Computed values

| formula | system | functional | remark | ground-state Bader charge of N [e] | final-state partial charge on N from Bader analysis, including the charge of the core hole [e] |
|---|---|---|---|---|---|
| β-Si$_{3}$N$_{4}$(0001) termination carrying 6.0 NH$_{2}$ + 6.0 NH per nm² | surface N atom (bonded to H and Si, and to Ge of the adsorbate; accepting an H bond from N; 0.1 Å below the adsorbate-free surface's top heavy atom) beside intact adsorbed GeCl4, coverage 0.67 × 10¹⁴ cm⁻² | r2SCAN on r2SCAN+rVV10 geometries | a bond of the surface opens | -1.71 | -1.45 |